First-principles data

| compound | space group | method | local magnetic moment on Ce excluding the Pr 4f moments [Bohr magnetons] |
|---|---|---|---|
| Ce1 Na3 Pr2 S6 | C2/m | r2SCAN+rVV10 | 0.99 |